With optPBE-vdW, we obtain for HgO (Pm-3m) a N(E) within ~0.2 eV of EF of 0.577 states/eV per atom and a ⟨vF⟩ of 1.610 10⁵ m/s.

With DFT (LDA), we obtain for Ga4La2ScZr (P4/mmm) a N(E) within ~0.2 eV of EF of 0.735 states/eV per atom.

With MS-PBEl, we obtain for SnSb3 (Pmm2) (remark: doubtful: it relaxed to a cell whose proportions differ from the given one's by over 8%) a N(E) within ~0.2 eV of EF of 0.496 states/eV per atom, a ⟨vF⟩ of 7.212 10⁵ m/s and a ΔE (vs. R-3m phase) of 8.54 meV per atom.

With PBEsol+SOC, we obtain for CoNb (R-3m) a N(E) within ~0.2 eV of EF of 1.386 states/eV per atom, a largest local magnetic moment (spin contribution) of 0.993 μB and a maximum magnitude of the site-projected orbital moment of 0.081 μB.

With DFT (r2SCAN), we obtain for cubic perovskite BaNbO3 (Pm-3m) (+2% biaxial strain in the (110) plane) a N(E) within ~0.2 eV of EF of 0.263 states/eV per atom, a strain-induced change in total energy of 10.11 meV per atom and an average in-plane normal stress (+ tensile, − compressive) of 6.071 GPa.

Calculations on ZrVTi2Si4 (Pmmm) with DFT (r2SCAN) yield a N(E) within ~0.2 eV of EF of 0.500 states/eV per atom.

With DFT (r2SCAN), we obtain for Ag4Nb3 (I4/mmm) a N(E) within ~0.2 eV of EF of 0.604 states/eV per atom.

Calculations on InRu2Y3 (P4/mmm) with hybrid DFT (HSE06) yield a N(E) within ~0.2 eV of EF of 0.416 states/eV per atom, a polycrystalline shear modulus in the Voigt-Reuss-Hill approximation of 49.15 GPa, a Hill-averaged Young's modulus of 125.1 GPa, a second-order elastic constant C11 of 182.4 GPa, a second-order elastic constant C12 of 44.38 GPa and a second-order elastic constant C13 of 62.06 GPa.